First-principles data

| Compound | System | Theory | Remark | Result |
|---|---|---|---|---|
| TiSi<sub>2</sub>(131) surface step SiHOCH(CH<sub>3</sub>)<sub>2</sub>(ad) → SiOCH(CH<sub>3</sub>)<sub>2</sub>(ad) + H(ad) (Strukturbericht C54, Si/Ti-terminated, cell edges a < b < c) | - | rev-vdW-DF2 | not checked against measurements | surface reaction energy ΔE, each adsorbate in its own cell -0.02 eV |
| elementary step CH<sub>3</sub>CH<sub>2</sub>I* → C<sub>2</sub>H<sub>5</sub>* + I* on PF<sub>3</sub>-covered Ir(111) with 2.9 preadsorbed PF<sub>3</sub> per nm² | surface cell area 1.03 nm² | r²SCAN+rVV10//rev-vdW-DF2 | not checked against measurements | surface reaction energy ΔE, each adsorbate in its own cell -1.39 eV |
| cyclo[CH<sub>2</sub>CHCHCH<sub>2</sub>CHCHCHCH]* → cyclo[CH<sub>2</sub>CHCHCHCHCHCHCH]* + H* on Rh(100) | - | optB88-vdW//rev-vdW-DF2 | not checked against measurements | surface reaction energy ΔE, each adsorbate in its own cell -0.46 eV |
| the reaction CH3N(CH2)CH3* → CH3N(CH2)CH2* + H* on Al/Cu-terminated η2-CuAl(001) (axes b < c < a) | - | RPBE//rev-vdW-DF2 | not checked against measurements | surface reaction energy ΔE, each adsorbate in its own cell 0.10 eV |
| reaction Co(tmeda)Cl2* → Co(tmeda)Cl* + Cl* on Si-terminated CoSi2(111) | tmeda: tetramethylethylenediamine | rev-vdW-DF2 | this method puts whole depositions too far uphill | surface reaction energy ΔE, each adsorbate in its own cell -0.58 eV |
| reaction Zr(CH3)2Cp2* → Zr(cyclo[CCHCHCHCH])(CH3)2(Cp)* + H* on Al-terminated D023-ZrAl3(110) | - | r²SCAN+rVV10//rev-vdW-DF2 | this method puts whole depositions too far uphill | surface reaction energy ΔE, each adsorbate in its own cell -0.34 eV |
| the reaction SiH3SiHSiH3* → SiH3SiH* + SiH3* on Sc/Si-terminated ScSi(010) (axes c < a < b) | - | rev-vdW-DF2 | not checked against measurements | surface reaction energy ΔE, each adsorbate in its own cell -0.57 eV |
| Si<sub>0.5</sub>Ge<sub>0.5</sub>(100)-2×1 with one Cl saturating the dangling bond of each dimer atom | etch step (*Ge)2SiCl2 → the surface without it + SiCl2(g) (SiCl2 leaving; once the site has reacted with 1 HCl), at the Si that starts bonded to Cl at 2.05, Cl at 2.07, Ge at 2.40 and Ge at 2.41 Å, whose 2.41 Å bond breaks, whose 2.40 Å bond breaks, 1.22 nm² cell | rev-vdW-DF2//r²SCAN+rVV10 | not checked against measurements; includes the strain of a crowded layer; one random arrangement of the alloy | reaction energy, products adsorbed (before desorption) 1.16 eV |
| N<sub>2</sub>H<sub>4</sub>* + I* → NH<sub>2</sub>NH* + HI* on Mo(321) (5.4 I/nm² precoverage) | surface cell area 1.11 nm² | r²SCAN+rVV10//rev-vdW-DF2 | not checked against measurements; the layer rearranges into a higher form than its reference, and a lower one may exist | surface reaction energy ΔE, each adsorbate in its own cell 1.16 eV |
| dimerized Si(100)-(2×1) with one terminal Si-H bond per dimer atom | etch step (*Si)2(*SiH)SiBr + Br2(g) → (*Si)2SiBr2 + *SiHBr (Br2 breaking the Si-Si dimer bond), 1.18 nm² surface cell | r²SCAN+rVV10 | not checked against measurements; the molecule's second half may instead land elsewhere or escape | energy of reaction (infinitely separated reactants to product) -2.39 eV |
| SiH<sub>3</sub>CH<sub>3</sub>* → CH<sub>3</sub>* + SiH<sub>3</sub>* on CH<sub>2</sub>CHCH<sub>2</sub>-precovered (3.4 nm⁻²) Co/Si-terminated CoSi(100) | surface cell area 1.17 nm² | r²SCAN+rVV10//rev-vdW-DF2 | not checked against measurements; the layer rearranges into a higher form than its reference, and a lower one may exist; the slab's lower magnetic state isn't used | surface reaction energy ΔE, each adsorbate in its own cell 0.21 eV |
| reaction Mo((CH3)3CN)2(N(CH3)2)2* + H* → Mo((CH3)3CN)2(N(CH3)2)* + HN(CH3)2* on Mo/Si-terminated tetragonal MoSi2(110) | - | RPBE//rev-vdW-DF2 | this method puts whole depositions too far uphill | surface reaction energy ΔE, each adsorbate in its own cell -1.91 eV |